The (10-10) surface of Mo2PtC (P-3m1) (5.0 Å film) was studied in PET-OMAD-S (machine-learned potential), where its surface formation energy equals 2.24 J/m^2.
Within HSEsol, the (10-10) surface of V2Mo3Cr4 (P-3m1) (10.9 Å film) (remark: doubtful: it includes the strain energy of another functional's geometry) is found to have a surface formation energy of 3.72 J/m^2.
The (1 0 0) face of UMn4P2 (P42/mnm, tetragonal) (slab thickness = 7.0 Å) was studied in PBEsol (remark: doubtful), where its surface formation energy equals 2.60 J/m^2.
Within PBEsol, the (11-20) face of BaZnGa (P63/mmc, hexagonal) (slab thickness = 4.4 Å) is found to have a surface formation energy of 0.73 J/m^2.
The (110) surface of CrFeSi (F-43m) (9.4 Å film) was studied in r2SCAN, where its surface formation energy equals 3.01 J/m^2.
Within PBEsol, the (0001) surface of Cu3Ge (P63/mmc) (12.5 Å film) is found to have a surface formation energy of 1.13 J/m^2.
Within r2SCAN, the (1 0 0) face of Pt2Ni (I4/mmm, tetragonal) (slab thickness = 4.1 Å) is found to have a surface formation energy of 2.18 J/m^2.
Within mBEEF, the (1 0 1) face of PtPd2Al (I4/mcm, tetragonal) (slab thickness = 4.4 Å) (remark: doubtful: it includes the strain energy of another functional's geometry) is found to have a surface formation energy of 1.57 J/m^2.
Within HSE06, the (1 1 0) face of Ti2TaFe (P4/mmm, tetragonal) (slab thickness = 12.6 Å) (remark: doubtful: it includes the strain energy of another functional's geometry) is found to have a surface formation energy of 2.48 J/m^2.
Within PBEsol, the (1 0 0) face of Na2ZnSiSe4 (I-4, tetragonal) (slab thickness = 6.7 Å) is found to have a surface formation energy of 0.27 J/m^2.
Within PBEsol, the (100) surface of Na3CoO2 (P42/mnm) (9.3 Å film) is found to have a surface formation energy of 0.47 J/m^2.
The (11-20) surface of CrCdO6I (P312) (5.1 Å film) was studied in r2SCAN (remark: not the ground state), where its surface formation energy equals 0.57 J/m^2.